First-principles data

Task: estimate the ωB97M-V//r²SCAN+rVV10 with a CCSD(T) cluster correction result for the etch step (*O)SiF3 + H2O(g) → *OH + SiF3(OH)(g) (H2O breaking the last Si-O back bond; once the site has reacted with 2 HF) on amorphous SiO₂ surface with 4.1 OH nm⁻² (initial Si site coordination: 3 F at 1.57/1.57/1.57 Å + 1 O at 1.59 Å, A_cell = 1.45 nm²) (remark: not checked against measurements; one patch of a glass that a learned potential made; one site of one small amorphous model; the surface is metastable, as it has a lower form).
Answer: adsorption energy before reaction (negative if bound) -0.79 eV, reaction energy (from the separated reactants to the separated products) 0.33 eV, reaction energy (from the separated reactants to the adsorbed products, before desorption) -0.29 eV and desorption energy of the gaseous product 0.62 eV

Q: What does HSE06-D3(BJ)//r²SCAN+rVV10 give for the reaction Si3H8(g) + H* → SiH3* + Si2H6(g) (exchange with a surface group; the molecule's Si atom gives one of its own H atoms to the leaving group, and takes the surface's) at a surface Si atom on H-terminated Si(111) (surface supercell of 1.15 nm²) (remark: not checked against measurements)?
A: The adsorption energy before reaction (negative if bound) is -0.48 eV, the reaction energy (from the separated reactants to the separated products) is -0.35 eV, the reaction energy (from the separated reactants to the adsorbed products, before desorption) is -0.72 eV and the desorption energy of the gaseous product is 0.38 eV.